DFT results

Within PBEsol, atomic boron adsorbed on the (0001) surface of ruthenium (Ru) (P6_3/mmc) (unreconstructed, with the B step (close-packed, with a triangular microfacet), on the vicinal (01-19) surface with terraces 10.5 Å wide on average, between A and B steps in turn, one B per 8.1 Å of step) (remark: the same calculation in r2SCAN+rVV10 missed its lab check) is found to have a step binding energy (most stable step site vs. most stable terrace site, positive if the step is favored) of 0.30 eV, a step energy change Δβ per unit length (B moved from terrace to step) of -37 meV/Å, a log10 of the step-to-terrace site occupancy ratio (most stable site of each, dilute Boltzmann estimate at 25 °C) of 5.0, a log10 of the step-to-terrace site occupancy ratio (most stable site of each, dilute Boltzmann estimate at 200 °C) of 3.2 and a log10 of the step-to-terrace site occupancy ratio (most stable site of each, dilute Boltzmann estimate at 400 °C) of 2.2. The tin impurity atom on the (111) facet of cobalt (Co) (Fm-3m) (unreconstructed, with the B step (close-packed, with a triangular microfacet), on the vicinal (332) surface with terraces 11.3 Å wide, one Sn per 7.3 Å of step) was studied in r2SCAN+rVV10 on rescaled PBEsol geometries (remark: this method missed its lab check), where its step binding energy (most stable step site vs. most stable terrace site, positive if the step is favored) equals 0.45 eV, its step energy change Δβ per unit length (Sn moved from terrace to step) equals -61 meV/Å, its log10 of the step-to-terrace site occupancy ratio (most stable site of each, dilute Boltzmann estimate at 25 °C) equals 7.6, its log10 of the step-to-terrace site occupancy ratio (most stable site of each, dilute Boltzmann estimate at 200 °C) equals 4.8 and its log10 of the step-to-terrace site occupancy ratio (most stable site of each, dilute Boltzmann estimate at 400 °C) equals 3.4.